compound, case, theory, remark, MTCS at 100 eV [Å²], MTCS at 300 eV [Å²], MTCS at 1000 eV [Å²], MTCS at 3000 eV [Å²]
an isolated pair of neutral Rb and Ag atoms, "lowest electronic state found, classical scattering by the repulsive part of the potential, by centre-of-mass energy", scalar-relativistic CCSD(T), not checked against measurements, 4.81, 3.08, 1.75, 0.912
pair of neutral P and Cd atoms in vacuum, "lowest electronic state found, classical scattering by the repulsive part of the potential, by centre-of-mass energy", scalar-relativistic ωB97M-V, not checked against measurements, 3.82, 2.35, 1.23, 0.591
an isolated pair of neutral O and Rb atoms, "lowest electronic state found, classical scattering by the repulsive part of the potential, by centre-of-mass energy", scalar-relativistic ωB97M-V, not checked against measurements, 2.63, 1.59, 0.757, 0.335
pair of neutral Hg and Pb atoms in vacuum, "lowest electronic state found, classical scattering by the repulsive part of the potential, by centre-of-mass energy", scalar-relativistic Hartree-Fock, not checked against measurements, 6.38, 4.25, 2.49, 1.43